Computed values

N(CH3)2* → CH3N* + CH3* step on Al-terminated D0₂₃ ZrAl3(110) / rev-vdW-DF2 (remark: not checked against measurements) / reaction energy with each species adsorbed separately -0.10 eV